DFT results

r²SCAN run on Ca2MgSi2O7 in P21/c finished: conduction-band effective mass at 15° from the a axis = 0.45 m0, me*[010] = 0.47 m0, electron effective mass along a direction 15° from the reciprocal axis c* = 0.52 m0
r2SCAN+rVV10 run on Br6 Mg1 Pb1 Rb2 in P2_1/c finished: electric field gradient Vzz at Mg = 0.132 ×10²¹ V/m², (Vxx − Vyy)/Vzz at the Mg site = 0.82, Mg quadrupolar coupling constant CQ (absolute value) = 0.637 MHz, maximum magnesium nuclear quadrupole resonance (NQR) frequency = 0.173 MHz
r²SCAN run on Au5 Ba1 Ca1 Si2 in P4/mmm finished: plasma frequency = 4.14 eV, r.m.s. Fermi speed = 7.66 ×10⁵ m/s, ρ0 × λ = 23.7 ×10⁻¹⁶ Ω m², min. plasma freq. = 3.40 eV, largest intraband plasma frequency = 4.46 eV, ρ × λ (best axis) = 21.6 ×10⁻¹⁶ Ω m²
r2SCAN+U run on Ba1 Mn1 Np1 O5 in C2/c finished: n(Ba 5p) per atom summed over filled states = 5.9, occupied Ba 5p band center relative to the valence band maximum = -11.30 eV, n(Mn 3d) per atom summed over filled states = 5.1, occupied Mn 3d band center relative to the valence band maximum = -2.41 eV, n(Np 6d) per atom summed over filled states = 1.7, occupied Np 6d band center relative to the valence band maximum = -4.00 eV
r²SCAN run on LaPd2 in Cmcm finished: 11 component of the elastic stiffness tensor in Voigt notation = 129 GPa, 12 component of the elastic stiffness tensor in Voigt notation = 87.4 GPa, 13 component of the elastic stiffness tensor in Voigt notation = 78.2 GPa, 22 component of the elastic stiffness tensor in Voigt notation = 130 GPa, 23 component of the elastic stiffness tensor in Voigt notation = 63.8 GPa, 33 component of the elastic stiffness tensor in Voigt notation = 154 GPa
r²SCAN run on Ni2VS4 in Imma finished: 44 component of the elastic stiffness tensor in Voigt notation = 49.3 GPa, 55 component of the elastic stiffness tensor in Voigt notation = 42.3 GPa, 66 component of the elastic stiffness tensor in Voigt notation = 39.1 GPa
HSE06 run on C16H15NO3S in P-1 finished: theoretical Eg (direct) = 3.93 eV, theoretical SOC-corrected band gap = 3.88 eV
r²SCAN run on Au1 Ba4 Pd3 in Pmm2 finished: interband ε2 at 0.5 eV = 25, interband ε2 at 0.75 eV = 15, interband ε2 at 1 eV = 16, interband ε2 at 1.25 eV = 15, interband ε2 at 1.5 eV = 15, interband ε2 at 2 eV = 12
r²SCAN run on Dy2Co2Al in Immm finished: non-4f contribution to the total magnetic moment = 0.00 μB per formula unit
r2SCAN+rVV10 shifted to the HSE06 gap run on Br8 Ca1 Rb3 Tl3 in R-3m finished: refractive index in the long-wavelength limit = 1.79, high-frequency dielectric constant = 3.22, optical constant n at 589 nm = 1.84, Δn (long-wavelength limit) = 0.025, 589 nm birefringence = 0.030, Vd = 23
r2SCAN+U run on Fe5 Li5 O24 Si7 in P1 finished: theoretical Eg = 3.02 eV
r²SCAN run on Ba2 Ge3 Pt1 in Fmmm finished: average volume per atom = 27.2 A^3/atom